| Formula | Symmetry | Case | Method | Remark | Binding energy (positive if they attract) [eV] |
|---|---|---|---|---|---|
| Cu | Fm$\bar{3}$m, no. 225 | B_i-C_i defect pair, 108-site cell, pair separation 1.56 Å, 2 common host neighbours, B with 6 and C with 6 Cu neighbours | RPBE on rescaled r2SCAN geometries | not checked against measurements; the lone B has another site of nearly the same energy | 0.330 |